Crystal	System	Functional	Shortest bond from adsorbate F to surface Mo [Å]	Largest change in C-F bond length on adsorption [Å]	Largest change in C-H bond length on adsorption [Å]
CH3F on the bare molybdenum (110) surface	molecular adsorbate, areal density 0.89 nm⁻²	r2SCAN+rVV10	2.37	0.037	-0.003